orthorhombic ZrZnInAl (Pmmm), Li substituting for Zn, substituted fraction x = 1/8 by DFT-LDA (remark: doubtful: it includes the strain energy of another functional's geometry) -> substitution energy E_sub 0.01 eV
tetragonal Y₂RuF₂ (I4/mmm), (100) slab, 5.2 Å thick layer by DFT (PBEsol) -> vacuum work function 3.14 eV
Ta2MoAlN2 (P4/nmm), Fe substituting for Al, 1 in 8 by DFT (r2SCAN) -> a-axis lattice constant 3.060 Å, lattice constant c 15.54 Å, avg. dopant–NN distance 1.981 Å, atomic volume change ΔΩ/Ω_0 -0.447 %
monoclinic ZrPtSe₄ (C2/m), 2D form, 2-layer by rev-vdW-DF2 -> calculated direct band gap 0.557 eV